DFT results

formula & symmetry & case & theory & vacuum work function [eV] \\
\hline
monoclinic ordered Zr$_{0.5}$Ti$_{0.5}$Si$_2$ & P2/c & (001) slab, 8.5 Å thick film & PBEsol & 4.1 \\
ScAg$_2$ & - & film with its surfaces parallel to the (001) planes, thickness ~14 Å, Au replacing the outermost Ag atoms & r2SCAN & 4.8 \\
orthorhombic molybdenum digermanide & - & (100) slab, 12.6 Å thick film & LDA & 5.0 \\
tetragonal YNi$_2$B$_2$C (yttrium nickel borocarbide) & I4/mmm & (100) slab, 3.5 Å thick film & PBE & 4.3 \\
ordered TaAs$_{0.5}$P$_{0.5}$ & - & film with its surfaces parallel to the (010) planes, ~8 Å thick ({100} of the parent tetragonal lattice), outermost As replaced by Bi & rev-vdW-DF2 & 4.6 \\
rock-salt InN & Fm-3m & (001) surface, 18.6 Å film & LDA & 4.6 \\
TiSi (titanium monosilicide) & - & film with its surfaces parallel to the (100) planes, thickness ~7 Å, Zr replacing the outermost Ti atoms & PBE & 3.6 \\
Ge2SiC & P3m1 & (11-20) surface, 5.3 Å film & LDA & 5.1 \\